Computed values

amorphous In-Ga-Zn-O (In:Ga:Zn = 3:1:1), In atom (bonded to 5 O; 3.16 Å from the defect) at an O vacancy (charge +2; the missing O was bonded to 3 In; nearest metals In at 2.4 Å, In at 2.5 Å, In at 3.0 Å, Zn at 3.1 Å and In at 3.2 Å) | LAK on r2SCAN geometries (remark: such values missed their lab check, which had only other elements; a learned potential made the glass) | quadrupole coupling C_Q of ¹¹⁵In -159 MHz
otherwise H-terminated Ge(001)-(2×1), reaction SiH2Cl* + H* → SiH2* + HCl(g) (elimination from an adsorbed fragment; the group's Cl leaves with the other site's H) at the two atoms of one dimer (Ge-SiH2Cl and Ge-H), 2.56 nm² slab cell | r2SCAN+rVV10 (remark: not checked against measurements) | reaction energy (to the separated products, at the best site found) 2.00 eV